When the etch step (*Ge)(*GeH)(*Si)Si(OH) + H2O(g) → (*GeH)(*Si)Si(OH)2 + *GeH (H2O breaking the Si-Ge back bond) on Si0.5Ge0.5(100) surface with OH on the Si atom and H on the Ge atom of every dimer, on alternating sides of the dimer row (at the Si that starts bonded to O at 1.66, Si at 2.36, Ge at 2.39 and Ge at 2.47 Å, whose 2.39 Å bond breaks, 1.22 nm² cell) is calculated with RPBE//r2SCAN+rVV10 (remark: r2SCAN+rVV10 missed its lab check on barriers; one random arrangement of the alloy), the activation energy Ea with respect to the adsorbed reactant state is 1.65 eV, the ETS (relative to separated reactants) is 1.39 eV and the reverse barrier is 1.09 eV.

We ran harmonic transition-state theory on optB88-vdW//rev-vdW-DF2 on the reaction step from Al(CH3)3I* and MoI3* to Al(CH3)2I* and Mo(CH3)I3* on the Mo(110) facet (remark: the same calculation in rev-vdW-DF2 missed its lab check on barriers; an adsorbate has partly split; a pose with a barely broken bond is lower; a bond is so stretched that an adsorbate may be little more than its pieces; close to its periodic image, so may depend on the cell's size; the barrier may be far too high, as the path may not begin at the reactant's lowest pose; only an estimate, as no saddle converged; a reactant or product has no intact minimum) and found that its log10 of the forward rate coefficient in s⁻¹ per surface site at 200 °C, for unit coverages of the reactants is 5.9, its log10 of the forward rate coefficient in s⁻¹ per surface site at 300 °C, for unit coverages of the reactants is 7.0 and its log10 of the forward rate coefficient in s⁻¹ per surface site at 400 °C, for unit coverages of the reactants is 7.8.

We ran B2GP-PLYP-D3(BJ)//ωB97X-D3(BJ) on the gas-phase DEA pathway of RuH(PF3)3 with RuH(PF3)2⁻ as the ionic fragment and PF3 as the neutral fragment (remark: not checked against measurements) and found that its thermodynamic threshold energy at 0 K is -0.63 eV.

We ran r2SCAN ΔSCF on an In atom (neighbours O at 2.12, 2.14, 2.20 and 2.38 Å; H at 1.74 Å; nearest metal Zn at 3.10 Å; 1.74 Å from the defect) at an O vacancy holding one H (charge -1; as H on metal; the missing O was bonded to 3 In; nearest metals In at 2.1 Å, In at 2.1 Å, In at 2.2 Å, Ga at 3.3 Å and In at 3.3 Å) in amorphous In-Ga-Zn oxide (In:Ga:Zn = 2:1:2) (remark: not checked against measurements; a learned potential made the glass; metals trap two of the electrons, and in HSE06 such forms are almost never as stable as charge +1; without the cell's charged background, about 0.2 eV higher per unit of positive charge) and found that its In 3d BE shift vs. mean In BE of the defect-free film is -0.12 eV.

We ran HSE06-D3(BJ)//r2SCAN+rVV10 on HfCl4 adsorbed on a full inhibitor layer of trimethoxy(propyl)silane (bound by Si(nPr)(OMe)3 + H* → SiC5H13O2* + CH4O; 2.0 per nm²) on amorphous TiO2 with 4.1 OH per nm² (1.46 nm² cell) (remark: not checked against measurements; it binds more strongly between the inhibitors; one patch of a glass that a learned potential made) and found that its adsorption energy for molecular (undissociated) adsorption, negative if favorable is -1.48 eV.

We ran ωB97M-V without VV10//ωB97X-D3(BJ) on gaseous MoO2EtCl (name: chloro(ethyl)dioxomolybdenum) (remark: not checked against measurements) and found that its mean static electronic polarisability is 12.5 Å3.

We ran LC-ωPBE-D3(BJ)/SMD//B3LYP-D4 with no outer waters on the aqueous conversion of [Hg(C2H3O2)(H2O)3]⁺ (roughly trigonal bipyramidal, singlet, ligand bound by 2 carboxyl O) to [Hg(C2H3O2)(H2O)4]⁺ (square pyramidal, singlet, ligand bound by 1 carboxyl O) (balanced by liquid water; ligand, in any protonation state: acetate) (remark: not checked against measurements) and found that its standard free energy change ΔG° at 25 °C is 9.6 kJ mol⁻¹.

When an O atom (bonded to 1 In and 3 Zn; to 2 In and 2 Zn without the defect; 3.17 Å from the defect) at an O vacancy holding one H (charge -1; as H on metal; the missing O was bonded to 1 In and 3 Zn; nearest metals Zn at 2.0 Å, Zn at 2.1 Å, Zn at 2.4 Å, In at 2.5 Å and Zn at 3.1 Å) in a-InZnO (In:Zn = 1:3) is calculated with HSE06 on r2SCAN geometries (remark: such values missed their lab check; a learned potential made the glass; it may ionize in a larger cell; metals trap two of the electrons, and in HSE06 such forms are almost never as stable as charge +1; includes a lasting rearrangement of the glass), the ¹⁷O QCC (C_Q) is 2.51 MHz.

We ran optB88-vdW//rev-vdW-DF2 on the splitting of an adsorbed CCCC molecule into 2 C2 adspecies on Al/Ni-terminated NiAl(110) (remark: not checked against measurements) and found that its reaction energy E_rxn, non-interacting separate adsorbates is -0.71 eV.

We ran DD-r2SCAN on a substitutional iron impurity in germanium-I (net spin 5 μB at charge -1 and 4 μB at charge -2) (remark: such barriers missed their lab check, and real ones can be far lower) and found that its classical electron-capture energy barrier from the crossing of the configuration-coordinate curves, initial charge -1 is 0.01 eV, its electron capture barrier from Marcus theory (initial charge state -1) is 0.01 eV, its classical barrier for hole capture at charge state -2 (configuration-coordinate diagram) is 2.00 eV and its Eb (Marcus), hole capture, q = -2 is 1.76 eV.

When SiMe3(NHSiMe3) adsorbed on bare monoclinic WO3(001) (coverage 0.92 per nm², intact) is calculated with HSE06-D3//r2SCAN+rVV10 (remark: not checked against measurements; the gap nearly closes, so it's sensitive to the cell and method; at best metastable, as a reacted form is lower in r2SCAN+rVV10), the binding energy to the surface (negative if bound) is -1.19 eV.

We ran DD-r2SCAN on a substitutional indium impurity next to a single vacancy in diamond cubic elemental silicon (Fd-3m, #227) (in its lowest form at each charge) and found that its relaxation volume in charge state 0 is -11.7 Å3, its biaxial strain coefficient of the defect formation energy ((001) plane, tensile positive), lowest value over all orientations, charge state 0 is 83 meV/%, its upper bound over defect orientations of the formation energy change per unit tensile biaxial strain in the (001) plane, defect charge 0 is 109 meV/%, its dE_f/dε for uniaxial stress ∥ [110] (ε > 0 in tension, q = 0, min. over orientations) is -27 meV/% and its rate of change of the formation energy with uniaxial-stress tensile strain along [110], q = 0, highest value over orientations is 104 meV/%.

We ran ωB97M-V/SMD//B3LYP-D4 on the fourth intermediate in the aqueous cleavage of the Si-N bond of Si(NH2)3-NH2 (a cluster model of silicon nitride) by HF with H3O⁺ (3 further explicit waters, etchant at 1 mol/L, its parts already together, associative path; at this point: adduct) and found that its Wiberg bond index (WBI) for the Si-N bond to the departing group is 0.91, its net atomic charge of the silicon centre from intrinsic atomic orbitals is 1.78 e, its leaving-nitrogen IAO charge is -1.02 e and its Wiberg bond index of the newly formed Si–O bond is 0.76.

When the reaction Rh(acac)(CO)2* + O* → Rh(CH3C(O)CHC(CH2)O)(CO)2* + OH* on Rh(211) (acac: acetylacetonate) is calculated with rev-vdW-DF2 (remark: this method puts whole depositions too far uphill), the reaction energy E_rxn, non-interacting separate adsorbates is -0.39 eV.

When the gas-phase dissociative ionization e⁻ + NiCl2(NMe3) → NiCl(NMe3) + Cl⁺ + 2 e⁻ is calculated with ωB97M-V//ωB97X-D3(BJ) (remark: not checked against measurements; an electronic state is unsure), the thermodynamic threshold energy at 0 K is 16.35 eV.

When the reaction Ru(EtCp)2 → C14H17Ru* + H* (by C-H scission; Ru(EtCp)2 = bis(ethylcyclopentadienyl)ruthenium) at a full inhibitor layer of ethanol (bound by EtOH → C2H5O* + ½ H2; 5.4 per nm²) on clean Co(0001) (1.47 nm² cell) is calculated with optB88-vdW//r2SCAN+rVV10 (remark: not checked against measurements; a product has no bond to the surface, and might desorb; the inhibitors move aside, over an unknown barrier), the energy of the adsorbed products relative to the separated reactants is 1.34 eV.

We ran scalar-relativistic Hartree-Fock on a single gas-phase pair of neutral Ne and Sn atoms (lowest electronic state found, relative to the separate atoms) (remark: not checked against measurements) and found that its pair interaction energy at an interatomic distance of 1.8 Å is 2.940 eV, its pair interaction energy at an interatomic distance of 2 Å is 1.470 eV, its pair interaction energy at an interatomic distance of 2.2 Å is 0.766 eV, its pair interaction energy at an interatomic distance of 2.4 Å is 0.407 eV, its pair interaction energy at an interatomic distance of 2.6 Å is 0.217 eV and its pair interaction energy at an interatomic distance of 2.8 Å is 0.115 eV.

When the 180° polarization domain wall on (11-20) in wurtzite-structure CdSe (the armchair inversion boundary, at -3% biaxial strain across the polar axis) is calculated with HSE06 on r2SCAN+rVV10 geometries (remark: not checked against measurements; small changes of the gap are unreliable), the calculated energy gap (of a single domain, on the supercell's k-mesh) is 1.46 eV, the calculated energy gap (with the walls, on the supercell's k-mesh) is 1.51 eV, the VBM shift relative to a single domain is 0.01 eV and the CBM relative to the single-domain CBM is 0.06 eV.

We ran r²SCAN on interstitial B in alpha-quartz SiO2 (P3221) (in its lowest form at each charge) (remark: a doubtful state; not checked against measurements) and found that its lowest eigenvalue of the elastic dipole tensor in charge state +3, with the Fermi level at the VBM (positive for lattice expansion) is -2.8 eV, its second-largest principal value of the elastic dipole tensor Pij at q = +3 with the Fermi level at the valence band edge (positive sign for expansion) is -1.2 eV and its highest elastic dipole principal value for the defect with charge +3, Fermi level at the top of the valence band (expansion positive) is -0.7 eV.

When the surface dissociation step AlH3* + * → AlH2* + H* on Al/Co-terminated CoAl(110) is calculated with rev-vdW-DF2 (remark: this method puts whole depositions too far uphill), the reaction energy E_rxn, non-interacting separate adsorbates is -0.16 eV.

When a Zn atom (bonded to 4 O at 1.94 to 2.09 Å) in amorphous InGaZnO4 (cooled at 3 K/ps) (defect-free, quenched sample 7) is calculated with HSE06 on r2SCAN geometries (remark: such values missed their lab check; a learned potential made the glass; the sign means little, as η is near 1), the zinc-67 quadrupolar coupling C_Q is -18.2 MHz.

We ran ωB97M-V//ωB97X-D3(BJ) on the gas-phase dissociation SiF3(OtBu)⁻ (in loosely held pieces) → SiF2(OtBu) + F⁻ (remark: not checked against measurements) and found that its dissociation energy (T = 0 K) is 3.90 eV.

When the gas-phase reaction Y(NEt2)3 → Y(NEt2)2 + NEt2 is calculated with a collision-limit estimate on CCSD(T)//PBE0-D3(BJ) (remark: not checked against measurements), the log₁₀ of the upper-bound high-pressure-limit rate coefficient in s⁻¹ at 200 °C is -19.6, the log₁₀ of the upper-bound high-pressure-limit rate coefficient in s⁻¹ at 300 °C is -12.5 and the log₁₀ of the upper-bound high-pressure-limit rate coefficient in s⁻¹ at 400 °C is -7.5.

When an O atom (bonded to 1 In and 2 Ga; 3.88 Å from the defect) at interstitial H (charge +1; as a hydroxyl; nearest metals Ga at 2.4 Å, In at 2.7 Å, Ga at 3.0 Å, Ga at 3.0 Å and In at 3.1 Å) in amorphous In-Ga oxide (In:Ga = 1:1) is calculated with r²SCAN (remark: such values missed their lab check; a learned potential made the glass), the ¹⁷O QCC (C_Q) is 5.08 MHz and the asymmetry ηQ of the quadrupole coupling tensor is 0.86.